Compound  Space group  Case  Functional  Remark  Surface energy [J/m²]
GeAs4Se8  F-43m  (210) surface  r²SCAN+rVV10  -  0.3
Mg7ZnSb8F40  P1  (110) surface  r2SCAN  -  0.5
calcite lutetium orthoborate  R-3c  (10-14) surface  r2SCAN  -  1.0
ThSnSe  P4/nmm  (001) surface  r²SCAN+rVV10  -  0.7
Nb5Te4  I4/m  (210) surface  r²SCAN+rVV10  perhaps lowered by a distortion  0.7
In31TcTe16Se32  Cm  (001) surface  r²SCAN+rVV10  may be polar  0.5
orthorhombic holmium orthoaluminate  -  (100) surface  r2SCAN  -  1.8
Hf4AlC3  P63/mmc  (0001) surface  r2SCAN  -  2.1
TlGe3SbTe5  R3m  (0001) surface  r²SCAN+rVV10  -  0.3
Ti3Mo3B4  Amm2  (111) surface  r2SCAN  -  3.4
perovskite lutetium nickelate  Pnma  (11-3) surface  r2SCAN  -  1.5
TiVC  I-42d  (310) surface  r2SCAN  -  2.7
In2GeSe4  C2/m  (110) surface  r²SCAN+rVV10  -  0.4
Si2H2S3  P-42_1c  (112) surface  r²SCAN+rVV10  -  0.2
Ca6Al2O  C2/m  (31-1) surface  r2SCAN  -  0.6
perovskite CaTcO3  -  (101) surface  r2SCAN  may be polar  1.5
Ta3Si4  I4/mmm  (110) surface  r2SCAN  -  2.1
Ni3IrSi4  P21/m  (210) surface, no spin  RPBE  -  1.6
ZrTiTe4  P2/m  (001) surface  r²SCAN+rVV10  -  0.2
A15 Ta3Au  Pm-3n  (110) surface  r²SCAN+rVV10  -  3.0
Fe2Co3Si  P-3m1  (10-10) surface  r2SCAN  -  2.7
Ti5VIr6  Immm  (112) surface  r2SCAN  -  2.5
Ti4MoC5  P6_3/mmc  (10-11) surface  r2SCAN  -  2.9
Sr2Pd3Sb3  Immm  (107) surface  r2SCAN  -  0.8
La3VO6  Cmc2_1  (131) surface  r2SCAN  -  0.9
ZrAgZn  P4/nmm  (001) surface  r2SCAN  -  0.9
LaHo2Si4  Immm  (100) surface  r2SCAN  -  1.1
NbMoS4  P-6m2  (0001) surface  rev-vdW-DF2  -  0.2
Hf2Ga2Al  Fdd2  (311) surface  r2SCAN  -  1.9
Ca2MnSi2O7  P-42_1m  (221) surface  r2SCAN  -  1.1
AgAsO3  P-1  (100) surface  r2SCAN  -  0.4
Ta5GeB2  I4/mcm  (112) surface  r2SCAN  -  3.2